Calculated properties

We ran GGA-PBEsol on the (11-20) surface of CuPt-ordered In2AsSb (R3m) (4.5 Å film) and found that its electron affinity is 3.71 eV.
We ran PBE+D3(BJ) on a neutral Cu interstitial (Cuᵢ) in W₂Mo₂S₃Se₅ (#6) (cell size N_atoms = 24) and found that its calculated widest gap near the Fermi level is 0.592 eV and its calculated gap between filled and empty levels is 0.000 eV.